First-principles data

1. CaRb₂Br₂I₂ [I4/mmm]: GGA-PBEsol average high-frequency dielectric constant 3.096, zero-frequency electronic refractive index (directional average) 1.760, double refraction (ne − no) 0.027